Calculated properties

Task: estimate the HSE06 hybrid DFT result for InNaSb₃As (Pnma, No. 62).
Answer: calculated smallest direct gap 0.94 eV

Task: estimate the HSE06 hybrid DFT result for Co₂BeS₄ (Fd3̄m, No. 227).
Answer: calculated smallest direct gap 2.19 eV

Task: estimate the HSE06 hybrid DFT result for WErB₄ (Pbam, No. 55) (remark: 4f levels left out).
Answer: calculated smallest direct gap 0.56 eV

Task: estimate the HSE06 hybrid DFT result for Lu₄Al₂O₉ (LuAM) (P2₁/c, No. 14).
Answer: calculated smallest direct gap 5.79 eV

Q: What does HSE06 hybrid DFT give for ReTa₅Cs₆OCl₄F₃₀ (P1, No. 1)?
A: The calculated smallest direct gap is 2.79 eV and the calculated Eg^SOC is 2.72 eV.

Task: estimate the HSE06 hybrid DFT result for ScMg₂AgS₄ (Cmmm, No. 65).
Answer: calculated smallest direct gap 2.79 eV

Task: estimate the r2SCAN meta-GGA result for Y3PS3 (R3c).
Answer: calculated smallest direct gap 1.22 eV

Task: estimate the HSE06 hybrid DFT result for 4H-gallium nitride.
Answer: calculated smallest direct gap 3.10 eV
In experiments on GaN (hexagonal, P63mc), the band gap is 3.36 eV (300 K).

Task: estimate the HSE06 hybrid DFT result for Al₂Mg₄Te₇ (Cc, No. 9).
Answer: calculated smallest direct gap 2.89 eV

Q: What does HSE06 hybrid DFT give for Be2B2O5 (P21)?
A: The calculated smallest direct gap is 10.41 eV.

Q: What does HSE06 hybrid DFT give for CsGaSBr2 (C2/m)?
A: The calculated smallest direct gap is 4.35 eV, the calculated Eg^SOC is 4.32 eV, the calculated density is 3.32 g cm⁻³ and the ΔE vs. competing phases is 15 meV/atom.

Task: estimate the HSE06 hybrid DFT result for SnCdAgLiSe₄ (I4̄, No. 82).
Answer: calculated smallest direct gap 1.60 eV

Task: estimate the r2SCAN meta-GGA result for Al₃Cs₃OSe₅ (P1̄, No. 2).
Answer: calculated smallest direct gap 3.24 eV

Task: estimate the HSE06 hybrid DFT result for InZnAgTe₃ (Cm, No. 8).
Answer: calculated smallest direct gap 1.01 eV

Q: What does HSE06 hybrid DFT give for alpha-CF4 (C2/c)?
A: The calculated smallest direct gap is 11.79 eV.

Q: What does HSE06 hybrid DFT give for B₂O₃ (boron trioxide) (Imm2, No. 44)?
A: The calculated smallest direct gap is 8.63 eV, the calculated density is 3.14 g cm⁻³ and the ΔE vs. competing phases is 65 meV/atom.
As measured, B2O3 (amorphous) has a density of 1.8 g/cm³ (ambient conditions).